Calculated properties

Ni₄RuTa (F4̄3m) by LDA (remark: doubtful: the average over energy may be far from the value at the Fermi level itself, and can even change the other way) => density of states within about 0.2 eV of the Fermi level 1.190 states/eV per atom
Pb2SiGe3 (Cm), on the lattice of Sn2SiGe3 by GGA-PBEsol => density of states within about 0.2 eV of the Fermi level 0.092 states/eV per atom
CuRhSnZr (F4̄3m) by HSE06 => volume 16.7 Å³ per atom
Bi₄Se₇Sn (P3̄m1) by r²SCAN+rVV10 => hole mass (harmonic mean over directions) 0.304 m_e
ordered Sn₀.₅Ge₀.₅ (P6̄m2), -1% uniaxial strain along [0001] by r²SCAN => lattice constant a 4.322 Å, lattice constant c 7.066 Å, density 5.560 g/cm³, mean distance to the nearest neighbour 2.558 Å, shortest distance from Sn to its first shell of neighbours 2.647 Å, longest distance from Sn to its first shell of neighbours 2.829 Å
BaLa3Pd (Pm-3m) by PET-OMAD-S (machine-learned potential) => bulk modulus 39 GPa
In₂PbS₂Te₂ (R3m) by rVV10 => volume 28.6 Å³ per atom
Rb2CdCl2Br2 (I4/mmm) by HSE06 => computed band gap 4.05 eV
HfPtS₂Se₂ (C2/m) by r²SCAN (remark: doubtful: it includes the strain energy of another functional's geometry) => formation energy -0.95 eV per atom
Ag₂BGaSSe₃ (P1) by PBEsol+D3(BJ) => computed band gap 1.22 eV
CoFeSiTi (F4̄3m), +1.5% biaxial strain in the (001) plane by r²SCAN+SOC => density of states within about 0.2 eV of the Fermi level 0.401 states/eV per atom, largest spin moment on one atom 0.769 μB, largest orbital moment on one atom, in size 0.013 μB
AlCuZr (P6₃/mmc) by vdW-DF3-opt1 => volume 16.5 Å³ per atom